Task: estimate the DFT-r2SCAN result for hexagonal LiMn6Sn6 (No. 191).
Answer: formation energy -0.08 eV per atom